| formula | symmetry | case | functional | result |
|---|---|---|---|---|
| Mn2ZnTe3 | P-3m1 | - | LDA | formation energy 0.11 eV/atom |
| ZrHf2S4Se2 | P3m1 | - | PBE+D3(BJ) | cell parameter a 3.651 Å; c-axis lattice parameter 17.55 Å; volumetric mass density 6.020 g/cm^3; average nearest-neighbour interatomic distance 2.574 Å; shortest center-to-vertex distance in the Hf coordination polyhedron 2.537 Å; maximum first-shell Hf–neighbour separation r_max 2.670 Å |
| dicalcium cuprate (Ca2CuO3) | Immm | +2.4% shear strain between [001] and [100] | r2SCAN | average nearest-neighbour interatomic distance 2.053 Å; shortest center-to-vertex distance in the O coordination polyhedron 1.896 Å; maximum first-shell O–neighbour separation r_max 1.943 Å |
| Ba2PbWO6 | I4/m | - | HSE06@PBE | calculated bandgap energy 3.17 eV |
| SrNi2S3O9 | P21 | - | PBE+U | formation energy -1.80 eV/atom |
| ordered Zn3Sn0.5Ge0.5 | Pmm2 | - | PET-OMAD-S (machine-learned potential) | formation energy 0.13 eV/atom |
| Sc2GaAlO6 | P-6m2 | - | PBEsol | total (electronic + ionic) dielectric constant 21.9 |
| SnPbSeTe | Pmn21 | at 1.5 GPa | PBE | CBM effective mass 0.19 m_0 |